Calculations on hexagonal V₃C₂Si [P6₃/mmc, hexagonal] with r2SCAN meta-GGA yield an E_form of -0.60 eV per atom.

Calculations on hexagonal W₃N [P6₃22, hexagonal] with PET-OMat-S (machine-learned potential) yield an E_form of -0.06 eV per atom.

Calculations on trigonal NbHf₂Se₂Te₄ [P3m1, trigonal] with TM (remark: doubtful: it includes the strain energy of another functional's geometry) yield an E_form of -0.89 eV per atom.

With r2SCAN+D3(BJ), we obtain for HfZrO [P3m1] an E_form of -1.93 eV per atom.

Calculations on orthorhombic CoTa₂P [Amm2, orthorhombic] with HSE06 hybrid DFT (remark: doubtful: it includes the strain energy of another functional's geometry) yield an E_form of -0.55 eV per atom.

With DFT (PBEsol), we obtain for monoclinic Zr₂Ti₂N₃ [C2/m, monoclinic] an E_form of -1.69 eV per atom.

Calculations on InCu4Sn [F-43m] with TPSS (remark: doubtful: it includes the strain energy of another functional's geometry) yield an E_form of -0.01 eV per atom.

With PET-OMat-S (machine-learned potential), we obtain for CoGe2 [C2/m] an E_form of -0.13 eV per atom.

With HSE06 hybrid DFT, we obtain for ScRuRh2B [P4/mmm] (remark: doubtful: it includes the strain energy of another functional's geometry) an E_form of -0.81 eV per atom.

Calculations on tetragonal W₃Al₂Ta [P4/mmm, tetragonal] with HSE06 hybrid DFT yield an E_form of 0.12 eV per atom.

With DFT-LDA, we obtain for Sr6Mg3Zn2Cu [Cmmm] (remark: doubtful: it includes the strain energy of another functional's geometry) an E_form of -0.04 eV per atom.

Calculations on orthorhombic TiZrHf₂N₄ [Cmmm, orthorhombic] with r2SCAN meta-GGA yield an E_form of -1.97 eV per atom.

Calculations on Ba2InO3Cl [P4/nmm] with BEEF-vdW yield an E_form of -2.42 eV per atom.

With PET-OMat-S (machine-learned potential), we obtain for monoclinic ordered Sn₀.₁₂₅Si₀.₃₇₅Ge₀.₅ [Pm, monoclinic] an E_form of 0.06 eV per atom.

With DFT (PBEsol), we obtain for orthorhombic SnSr₃Se₄ [Cmmm, orthorhombic] an E_form of -1.64 eV per atom.

With PET-OMAD-S (machine-learned potential), we obtain for cubic AgAuY₂ [Fm3̄m, cubic] an E_form of -0.61 eV per atom.

With r2SCAN+D3(BJ), we obtain for trigonal H₂P₂ZrO₆ [P3̄, trigonal] an E_form of -2.32 eV per atom.

With vdW-DF3-opt1, we obtain for cubic Cu₄PtLa [F4̄3m, cubic] an E_form of -0.32 eV per atom.

With HSE06 hybrid DFT, we obtain for monoclinic Al₂Ga₂N₃As [Pm, monoclinic] an E_form of -0.61 eV per atom.

Calculations on monoclinic Ta₂WS₅Te [Cm, monoclinic] with rVV10 yield an E_form of -0.90 eV per atom.

Calculations on orthorhombic Ir₄Zr₃HfCa₂ [C222, orthorhombic] with r2SCAN meta-GGA yield an E_form of -0.79 eV per atom.

Calculations on Sc2Ru3Sn [P-3m1] with PET-OMat-S (machine-learned potential) yield an E_form of -0.48 eV per atom.

Calculations on Cd2HgSe2Te [Cm] with vdW-DF-C09 yield an E_form of -0.31 eV per atom.

With r2SCAN+D3(BJ)-ATM, we obtain for Rb2Ga2Br5Cl [P1] (remark: doubtful: it includes the strain energy of another functional's geometry) an E_form of -1.60 eV per atom.